Simulation summary

Calculations on tetragonal Cu₂AuPSe₄ [I4̄2m] with HSE06 yield a theoretical minimum direct energy gap of 0.74 eV.